We ran hybrid DFT (HSE06) on intermetallic RuPt5 (No. 65) (remark: without LO-TO splitting) and found that its top optical phonon is 199 cm⁻¹.
We ran DFT-PBEsol on ZrNbCN (P4/mmm) (remark: without LO-TO splitting) and found that its top optical phonon is 600 cm⁻¹.
We ran DFT-PBEsol on BCu4P (No. 123) (remark: without LO-TO splitting) and found that its top optical phonon is 454 cm⁻¹.
We ran DFT-PBEsol on BiSbSc2 (No. 194) (under 2 GPa) (remark: without LO-TO splitting) and found that its top optical phonon is 254 cm⁻¹.
We ran rVV10 on Ge2S3Te (No. 156) (remark: without LO-TO splitting) and found that its top optical phonon is 358 cm⁻¹.
We ran DFT-PBEsol on intermetallic CaCd3Al (No. 107) (under 2 GPa) (remark: without LO-TO splitting) and found that its top optical phonon is 313 cm⁻¹.
We ran DFT-PBEsol on ZnGa2SiN4 (I-42m) (remark: without LO-TO splitting) and found that its top optical phonon is 800 cm⁻¹.
When TlCu3O2 (thallium copper oxide) (No. 3) (under 10 GPa) is calculated with DFT (r2SCAN) (remark: without LO-TO splitting), the top optical phonon is 703 cm⁻¹.
When NaLiCs2S2 (C2/m) is calculated with PET-OMAD-S (machine-learned potential) (remark: without LO-TO splitting), the top optical phonon is 554 cm⁻¹.
When AuBa2ClO2 (No. 166) is calculated with DFT (r2SCAN) (remark: without LO-TO splitting), the top optical phonon is 588 cm⁻¹.
When AgIn2NiBiSb (C2) is calculated with MACE-MPA-0 (machine-learned potential) (remark: without LO-TO splitting), the top optical phonon is 140 cm⁻¹.
We ran DFT (LDA) on BaCa2Bi2 (P-3m1) (remark: without LO-TO splitting) and found that its top optical phonon is 176 cm⁻¹.
When As2In5Sb3 (No. 160) is calculated with MACE-MPA-0 (machine-learned potential) (remark: without LO-TO splitting), the top optical phonon is 196 cm⁻¹.
We ran SevenNet-0 (machine-learned potential) on intermetallic CsKAl2Pb2 (No. 99) (remark: without LO-TO splitting) and found that its top optical phonon is 208 cm⁻¹.
We ran r²SCAN+D3(BJ) on AlInSSe (No. 6) (remark: without LO-TO splitting) and found that its top optical phonon is 444 cm⁻¹.
When As4In5P (No. 82) is calculated with PET-OMAD-S (machine-learned potential) (remark: without LO-TO splitting), the top optical phonon is 305 cm⁻¹.